We ran r2SCAN on Al15YEr4 (R-3m) and found that its plasma frequency ωp is 4.0 eV, its root mean square electron velocity on the Fermi surface is 0.66 ×10⁶ m/s, its spin-summed density of states at the Fermi energy is 0.26 per eV per atom, its electron-phonon interaction constant λel-ph is 0.27, its electron-phonon coupling parameter for transport is 0.28 and its phonon energy at 50% of the integrated transport EPC strength λtr is 24 meV.
We ran r2SCAN on Rh9Y4Ge5 (R-3m) and found that its plasma frequency along the a axis is 2.4 eV and its ħω_p,c is 5.0 eV.
We ran r2SCAN on AlAuSm (Pnma) and found that its plasma frequency along the a axis is 2.8 eV, its plasma frequency along the b axis is 4.2 eV and its ħω_p,c is 3.0 eV.
We ran r2SCAN on InPd3 (Pm-3m) and found that its plasma frequency ωp is 5.4 eV, its root mean square electron velocity on the Fermi surface is 0.49 ×10⁶ m/s, its spin-summed density of states at the Fermi energy is 0.74 per eV per atom, its electron-phonon interaction constant λel-ph is 0.25, its electron-phonon coupling parameter for transport is 0.25 and its phonon energy at 50% of the integrated transport EPC strength λtr is 13 meV.